First-principles data

We ran LDA on wurtzite GaN with 2.08% of the anions replaced by P (Ga48PN47 supercell, zero stress) (remark: not checked against measurements) and found that its open-circuit LA velocity along c, v_L^D is 8.08 km/s. When wurtzite GaN co-doped with Li (16.7% of cation sites) and Ta (16.7% of cation sites) (no applied stress, one SQS realization with cell contents Ga32Li8Ta8N48) is calculated with HSE (remark: not checked against measurements), the open-circuit LA velocity along c, v_L^D is 5.31 km/s. We ran r²SCAN on wurtzite ZnS with Cd on 8.33% of the cation sites (stress-free, one quasi-random Zn44Cd4S48 cell) (remark: not checked against measurements) and found that its open-circuit LA velocity along c, v_L^D is 5.87 km/s. We ran LDA on wurtzite GaN with Ca on 18.8% of the cation sites and compensating vacancies on 6.25% of the N sites (stress-free, one quasi-random Ga39Ca9N45 cell) (remark: not checked against measurements; the gap is narrow, which makes responses unsure) and found that its open-circuit LA velocity along c, v_L^D is 6.85 km/s. When wurtzite-type ZnO with calcium substituted on 50% of the cation sites (no applied stress, one SQS realization with cell contents Zn24Ca24O48) is calculated with HSE (remark: not checked against measurements), the open-circuit LA velocity along c, v_L^D is 5.74 km/s.